At the RPBE//r2SCAN+rVV10 level, the reaction AsH3(g) → AsH2* + H* (dissociative adsorption) at neighbouring atoms of two dimers in one row (bare Ge and bare Ge) on clean Si(001)-(2×1) (2.36 nm² simulation cell) (remark: not checked against measurements) shows an adsorption energy of the reactant before it reacts (negative values mean binding) of -0.28 eV.

At the r2SCAN+rVV10 level, the etch step (*Si)2(*SiH)GeH + HCl(g) → (*Si)2GeHCl + *SiH2 (HCl breaking the Ge-Si dimer bond; Ge in place of the reacting Si atom) on Si(100)-(2×1):H with one H on each dimer atom (in-plane supercell area: 1.18 nm2) (remark: not checked against measurements) shows a ΔE_ads before reaction (negative if bound) of -0.15 eV and a ΔE from the separated reactants to the product of -0.60 eV.

According to rev-vdW-DF2//r2SCAN+rVV10, the etch step (*O)2Si(OH)2 + HF(g) → (*O)SiF(OH)2 + *OH (HF breaking the Si-O back bond; once the site has reacted with 1 H2O) on amorphous SiO₂ with a surface OH density of 4.1 nm⁻² (reacting Si initially has O nearest neighbors at 1.61, 1.63, 1.63 and 1.63 Å and loses its bond to the one at 1.63 Å, 1.45 nm² cell) (remark: not checked against measurements; one patch of a glass that a learned potential made; one site of one small amorphous model; the surface is metastable, as it has a lower form) has a ΔE_ads prior to reaction (< 0 when bound) of -0.59 eV, a reaction energy ΔE_r (product relative to isolated reactants) of -0.36 eV and a ΔE_rxn (separated reactants → product, best site found) of -0.64 eV.

According to HSE06-D3(BJ)//r2SCAN+rVV10, the reaction O-H* + SiH2(NEt2)2 → O-SiH2(NEt2)* + HNEt2 (first ligand exchange) on Ge(100)-(2×1):OH,H with one OH and one H per dimer and the OH groups aligned along one side of the row (1.28 nm² simulation cell) (remark: not checked against measurements) has an adsorption energy of the reactant before it reacts (negative values mean binding) of -0.93 eV, an energy change on going from the separated reactants to the separated products of -0.99 eV, a ΔE_rxn from the separated reactants to the separated products, at the most favourable site found of -1.09 eV, a reaction energy to the adsorbed product state, referenced to the separated reactants, before desorption of -1.42 eV and an energy of desorption of the gaseous product of 0.43 eV.

At the HSE06-D3(BJ)//r2SCAN+rVV10 level, the reaction N-H* + SiMe2(NMe2)2 → N-SiMe2(NMe2)* + HNMe2 (first ligand exchange) on (0001) surface of β-Si₃N₄ covered by 6.0 NH₂ and 6.0 NH per nm² (1.50 nm² simulation cell) (remark: not checked against measurements) shows an adsorption energy of the reactant before it reacts (negative values mean binding) of -0.66 eV, an energy change on going from the separated reactants to the separated products of -0.52 eV, a ΔE_rxn from the separated reactants to the separated products, at the most favourable site found of -0.58 eV, a reaction energy to the adsorbed product state, referenced to the separated reactants, before desorption of -0.87 eV and an energy of desorption of the gaseous product of 0.35 eV.